Calculated properties

c-Si, complex of nitrogen on a lattice site and sulfur on a lattice site (N_Si–S_Si), charge 0, C3v symmetry, local vibrational mode: the only one, 2-fold degenerate / DFT (r2SCAN) / harmonic wavenumber ν̃ 673 cm-1 / harmonic frequency calculated in the 64-atom host supercell with one k-point 667 cm-1 / harmonic vibrational frequency with the defect's ¹⁴N replaced by ¹⁵N 656 cm-1